Computed values

rev-vdW-DF2 predicts that the reaction Ru(CF3C(O)CC(CF3)O)(hfac)(CO)2* → Ru(hfac)(CO)2* + CF3C(O)CC(CF3)O* on Ru(0001) (hfac: hexafluoroacetylacetonate) (remark: close to its periodic image, so may depend on the cell's size) has a ruthenium-oxygen distance in the activated complex (bond being broken) of 3.07 Å, an imaginary frequency of the transition state (magnitude, rigid slab) of 42 1/cm, a q_ads(TS), net Bader charge of -2.35 e and a ZPE difference between transition state and initial state of 0.00 eV.